crystal	space group	system	theory	remark	result
ScGe$_2$TaO$_8$	I$\bar{4}$m2, #119	-	PBEsol	-	formation energy -2.43 eV per atom
Ge$_3$Si$_5$	P$\bar{4}$m2, #115	+1.2% (110) biaxial strain	PBEsol	-	relative change in the (110) interplanar spacing -0.926 %
SrZn	R-3m	-	BEEF-vdW	-	mean atomic volume 35.4 Å^3/atom
RhPtAl$_2$	Pmmm, #47	-	MACE-MPA-0 (machine-learned potential)	-	mean atomic volume 14.1 Å^3/atom
AgCuVSO3	P1	-	MACE-MPA-0 (machine-learned potential)	-	G$_H$ 11.30 GPa; Young's modulus E in the Hill approximation 30.13 GPa; Poisson's ratio (Voigt–Reuss–Hill average) 0.333; polycrystalline longitudinal sound velocity 3.318 km/s; shear sound speed (polycrystalline) 1.660 km/s; θ$_D$ from the mean sound velocity 213.6 K
Hf$_5$BN$_4$	I4/m, #87	-	PBEsol	-	mean atomic volume 11.8 Å^3/atom
Ag$_2$AsS$_3$	Imm2, #44	-	PBEsol	-	bulk modulus 57 GPa
SnSiO$_4$	I$\bar{4}$, #82	uniaxially strained by -3.6% along [100]	r²SCAN	-	calculated electronic band gap 3.92 eV
MgZrIrCo	F$\bar{4}$3m, #216	-1.5% (110) biaxial strain	MACE-MPA-0 (machine-learned potential)	-	strain energy 5.881 meV per atom; mean in-plane stress σ$_∥$ (positive = tensile) -4.069 GPa
Fe$_2$CrCSn	P4/mmm, #123	uniaxially strained by -3% along [001]	mBEEF	-	magnetic moment 1.11 Bohr magnetons per atom
LiGaTe2	I4/mcm	-	SCAN	doubtful: it includes the strain energy of another functional's geometry	formation energy -0.57 eV per atom
MgSc$_2$Pd$_3$	P4/mmm, #123	-	PBEsol	-	ρ$_0$ × λ (∥ c) 7.543 10⁻¹⁶ Ω m²
C$_2$F$_4$S$_2$	P2$_1$/c, #14	-	HSE06+D3(BJ)	doubtful: it relaxed to a cell whose proportions differ from the given one's by over 8%	calculated smallest direct gap 4.579 eV
Ba2NiCu	R3m	-	r²SCAN	-	resistivity ρ at 300 K 48.2 uOhm cm
CrMo2Ir6Zn3	Cmmm	-	BLYP	doubtful: it includes the strain energy of another functional's geometry	formation energy -0.21 eV per atom
Al$_3$NAs$_2$	I$\bar{4}$m2, #119	-	r²SCAN	-	formation energy -0.65 eV per atom
Rb2SrIn	P4/mmm	-	PBEsol+D3(BJ)+SOC	doubtful	density of states N(E) averaged over approximately E$_F$ ± 0.2 eV 1.250 states/eV per atom; mean Fermi speed 2.386 10⁵ m/s
Ca$_2$MgY	P4mm, #99	-	r²SCAN	-	product of resistivity and electron mean free path in the ab plane 19.94 10⁻¹⁶ Ω m²; ρ$_0$ × λ (∥ c) 17.23 10⁻¹⁶ Ω m²
Mg$_3$Rh$_2$PdIn$_3$	P$\bar{6}$2m, #189	-	LDA	-	density of states N(E) averaged over approximately E$_F$ ± 0.2 eV 0.440 states/eV per atom
Zr$_4$S$_5$Se$_3$	Pm, #6	-	r²SCAN+D3(BJ)	-	conduction-band effective mass 0.71 m0
KAlSe2	I4/mcm	-	PBEsol	-	static k value 8.3
Fr2MoCuI6	Fm-3m	at 1.5 GPa	PBE0	not the ground state; doubtful: the step to a band edge, which was taken from another method's bands, may not hold here	calculated electronic band gap 1.98 eV
Mg$_3$GaC	Pm$\bar{3}$m, #221	-	PBEsol	-	lowest optical phonon frequency at Γ (imaginary shown as negative) 131.7 cm-1; electron-phonon coupling constant λ 0.396; 300 K electron mean free path 10.33 nm
Os4Si3Ge	R3	on the lattice of V4Si3Ge	HSE06	-	lowest optical phonon frequency at Γ (imaginary shown as negative) 133.0 cm-1